Crystal, Symmetry, Method, Result
HgPb3Se3Te, R3m, mBEEF, conduction-band effective mass 0.17 m_0
CdZn3Se3Te, P3m1, Stillinger-Weber (force field), C44 22.62 GPa; polycrystalline Poisson's ratio ν (Hill average) 0.315; longitudinal wave velocity of the polycrystalline aggregate 4.354 km/s; S-wave velocity of the polycrystalline material 2.265 km/s; Debye temperature ΘD from the average sound velocity 257.3 K